compound	system	functional	remark	activation energy of non-dissociative desorption at 250 °C (Arrhenius) [eV]	log10 of the rate coefficient for molecular desorption in s⁻¹ at 150 °C	log10 of the rate coefficient for molecular desorption in s⁻¹ at 250 °C	log10 of the rate coefficient for molecular desorption in s⁻¹ at 350 °C
a-HfO2 (6.7 OH/nm²)	ZrCl4 adsorbed on a full inhibitor layer of butanethiol (bound by BuSH + OH* → C4H9S* + H2O; 3.3 per nm²), less one molecule per cell,, lateral cell area: 1.19 nm²	transition-state theory on ωB97M-V//r2SCAN+rVV10	not checked against measurements; one patch of a glass that a learned potential made; with estimated vibrations	1.81	-2.5	1.6	4.4